Simulation summary

We ran HSE06 (relaxed in HSE06) on a-In-Ga-O (In:Ga = 1:5) containing an H_i defect (remark: a learned potential made the glass; the activation energy is too high, to judge by measurements) and found that its standard deviation over samples of the long-range migration barrier from the deepest site, charge +1 is 0.10 eV.
We ran HSE06 (relaxed in HSE06) on a-Ga-Zn-O (Ga:Zn = 1:5) containing an H_i defect (remark: a learned potential made the glass; the activation energy is too high, to judge by measurements) and found that its standard deviation over samples of the long-range migration barrier from the deepest site, charge +1 is 0.24 eV.